Simulation summary

formula; symmetry; case; theory; remark; result; experiment
Hg3ZnSe2Te2; Cm; -; Stillinger-Weber (force field); -; cell volume per atom 29.3 Å3/atom; -
IrCuAl2; -; (110)-cut slab, about 8 Å thick; DFT-PBEsol; -; density of states within about 0.2 eV of the Fermi energy 0.422 states/eV per atom; -
GeSiO4; C222_1; N_O center (site 1 of 2), 6.25% N; DFT-PBE; -; "M_tot per cell 1 Bohr magnetons; max. atomic spin moment ms 0.564 Bohr magnetons"; -
Al8Sb7As; Fmm2; -; PET-OMAD-S (machine-learned potential); -; "vt (polycrystal) 2.659 km s⁻¹; Debye temperature ΘD from the average sound velocity 289.0 K"; -
rhombohedral tungsten disulfide; -; two-dimensional structure, 1 layer; PBE+D3(BJ); -; electron effective mass 0.31 m_e; -
Ge3Si8P; Cm; close pair; DFT-PBE; -; "lattice parameter along the a axis 13.66 Å; lattice parameter b 7.846 Å; c 11.62 Å; shortest P···P pair distance d_min 2.573 Å"; -
boron nitride; P-6m2; two-dimensional structure, 2 layers; hybrid DFT (HSE06); doubtful; ionization potential 6.69 eV; -
rutile-type iridium oxide; -; (100) surface, 6.8 Å film; DFT (LDA); -; specific surface energy 2.75 J/m2; -
LaYAl2O6; R32; Ba_Y center, 1 in 4; RPBE; doubtful: it includes the strain energy of another functional's geometry; ΔE_sub 3.79 eV; -
tin dioxide; P3_221; -; MS2; doubtful: it includes the strain energy of another functional's geometry; ΔEf -1.46 eV atom⁻¹; SnO2 (rutile, P42/mnm): formation enthalpy = -138.8 kcal/mol
LuInO3; C2/m; (100) surface, 17.5 Å film; MACE-MPA-0 (machine-learned potential); -; specific surface energy 0.96 J/m2; -
Ga4Al2N5P; P3m1; O_N center (site 5 of 5), 20% O; LAK; -; density of states within about 0.4 eV of the Fermi energy 0.133 states/eV per atom; -
A-type Y2O3; P-3m1; N substituting for O (6-fold site), 16.7% N; WC; -; "M_tot per cell 1 Bohr magnetons; max. atomic spin moment ms 0.369 Bohr magnetons"; -
PbSiGe2; P-4m2; -; AM05; -; density of states within about 0.4 eV of the Fermi energy 0.137 states/eV per atom; -
AlIn3Ga2Sb6; P1; -; HSE03; doubtful: it includes the strain energy of another functional's geometry; excess enthalpy over a mechanical mixture of Cc In2GaSb3 and Cc Al2GaSb3 2.676 meV per atom; -
GeC7; P-43m; -; GFN1-xTB (tight binding); -; "vt (polycrystal) 7.846 km s⁻¹; Debye temperature ΘD from the average sound velocity 1340 K"; -
ZrTiN2; P-6m2; (11-20) surface, 7.7 Å film; DFT (LDA); doubtful: it includes the strain energy of another functional's geometry; specific surface energy 2.87 J/m2; -
Sn2PtS3Se3; Cm; sheet, 2 layers; r2SCAN+rVV10; -; "average nearest-neighbor distance 2.518 Å; vertical distance between the top and bottom atoms 9.137 Å; mean spacing of neighbouring layers 5.941 Å"; -
HfZrPbSiO8; I-4m2; -; MACE-MPA-0+D3(BJ) (machine-learned potential); -; cell volume per atom 12.6 Å3/atom; -
Bi2Te2Se; R-3m; two-dimensional structure, 3 layers; rev-vdW-DF2; -; CBM depth below vacuum 4.85 eV; -
Sb2SSeTe; R3m; -; r2SCAN+D3(BJ); -; "lattice parameter along the a axis 4.065 Å; c 29.05 Å; theoretical density 5.778 g/cm³; average nearest-neighbor distance 2.821 Å; mean spacing of neighbouring layers 9.684 Å"; -
Sn2NBr; Pmn2_1; two-dimensional structure, 1 layer; PBE0@PBE; -; ionization potential 5.85 eV; -
HfZr2S3; R32; -; optB88-vdW; doubtful: it includes the strain energy of another functional's geometry; ΔEf -1.86 eV atom⁻¹; -
InGa3TeSe3; P3m1; S_Se center (site 3 of 3), 1 in 12; HSE06@PBE; -; "calculated largest eigenvalue gap in the neighborhood of the Fermi level 0.749 eV; calculated gap between the highest occupied and lowest unoccupied levels 0.749 eV"; -
CdSe2O5; C2/c; (001) surface, 13.1 Å film; DFT-PBEsol; -; CBM depth below vacuum 3.51 eV; -
YSc3AlN5; Cm; Si_N center (next to 4 Sc and 2 Y), 1 in 15; DFT-PBEsol; -; ΔE_sub 7.00 eV; -
Na2ZnS2; Ibam; -; DFT-PBEsol; -; cell volume per atom 20.6 Å3/atom; -
Sn2SSe2Te; Pm; two-dimensional structure, 1 layer; rev-vdW-DF2; doubtful; work function 5.55 eV; -
MoCoSi; -; (110)-cut slab, about 8 Å thick (on the ordered crystal's own axes), with Pt for the outermost Co; AM05; -; net magnetic moment μ 0.14 μB per atom; -
Ti4CdAlC2; P-6m2; -; DFT-PBEsol; without LO-TO splitting; highest-frequency Γ mode without LO–TO splitting 662 1/cm; -
MgCd2ZnS4; Cm; -; DFT-PBEsol; without LO-TO splitting; highest-frequency Γ mode without LO–TO splitting 349 1/cm; -
Bi2O2Te; I4/mmm; (101) surface, 11.4 Å film; DFT-PBEsol; -; ionization potential 3.99 eV; -